Calculated properties

When Oᵢ migration in tantalum disilicide (TaSi₂) (P6₂22) is calculated with r²SCAN (remark: not checked against measurements; reaching this path from the most stable site may cost more), the migration energy for three-dimensional diffusion excluding zero-point energy is 0.68 eV and the zero-point-corrected energy barrier to three-dimensional migration is 0.67 eV.
When Ar migration by the interstitial mechanism in RuO2 (P42/mnm) is calculated with r²SCAN (remark: not checked against measurements; run without spin, though r2SCAN would give the crystal moments; the small cell strains the interstitial, raising its energy; reaching this path from the most stable site may cost more), the migration energy for three-dimensional diffusion excluding zero-point energy is 1.41 eV and the zero-point-corrected energy barrier to three-dimensional migration is 1.39 eV.
We ran r²SCAN on Fᵢ migration in ditantalum carbide (Ta₂C) (P-3m1) (remark: not checked against measurements) and found that its migration energy for three-dimensional diffusion excluding zero-point energy is 5.26 eV and its zero-point-corrected energy barrier to three-dimensional migration is 5.25 eV.
When C migration by the interstitial mechanism in Ru2Al3 (I4/mmm) is calculated with r²SCAN (remark: not checked against measurements), the migration energy for three-dimensional diffusion excluding zero-point energy is 1.94 eV and the zero-point-corrected energy barrier to three-dimensional migration is 1.92 eV.
We ran RPBE on rescaled r2SCAN geometries on Iᵢ migration in iridium(IV) oxide (IrO₂) (P4₂/mnm) (remark: not checked against measurements; the small cell strains the interstitial, raising its energy; in at least one functional the barrier is too small to resolve; reaching this path from the most stable site may cost more) and found that its migration energy for three-dimensional diffusion excluding zero-point energy is 1.53 eV and its E_m for 3D diffusion (incl. r2SCAN ZPE) is 1.51 eV.
When Cᵢ migration in hafnium metal (Hf) (P6₃/mmc) is calculated with r²SCAN (remark: this method missed its lab check on diffusivities), the migration energy for three-dimensional diffusion excluding zero-point energy is 2.90 eV and the zero-point-corrected energy barrier to three-dimensional migration is 2.87 eV.